DFT results

## Tl2Au4Se3 (Pmmn)
r²SCAN results
E$_{form}$: -0.29 eV atom⁻¹

## CdPo (P63mc), (11-20) surface
GGA-PBEsol results
surface energy γ: 0.19 J/m2

## Li$_3$FeO$_4$ (Pmn2$_1$)
r2SCAN+U results
net magnetic moment μ: 0.00 μ_B/atom

## Mg$_2$TaO$_4$ (I4$_1$/amd)
r²SCAN results
density: 6.39 g/cm³
energy relative to the most stable decomposition products: 198 meV atom⁻¹
cohesive energy: 6.05 eV atom⁻¹

## Ba$_2$Ru$_3$O$_8$ (C2/m)
r²SCAN results
bulk elastic modulus: 118 GPa

## YCo$_4$Si (P-6m2)
r²SCAN results
density: 7.09 g/cm³
cohesive energy: 4.88 eV atom⁻¹
density of states at the Fermi energy: 0.577 per eV per atom

## TiGe3 (C2/c)
r²SCAN results
E$_{form}$: -0.24 eV atom⁻¹

## Hf17Pd6Cu2 (I4/mmm)
GGA-PBEsol results
E$_{form}$: -0.41 eV atom⁻¹